DFT results

R3̄m KNdS₂(0001)/Imma MgB₇(011) interface | r²SCAN+rVV10 | ideal work of separation (W_sep): 0.45 J/m2 | shortest distance across the interface: 2.96 Å | interfacial dipole shift: -2.82 eV
Pnma TiSi(001)/P3̄m1 Ag₂F(011̄1) interface | r²SCAN+rVV10 | ideal work of separation (W_sep): 2.37 J/m2 | shortest distance across the interface: 1.93 Å | work function difference (TiSi minus Ag₂F): -0.79 eV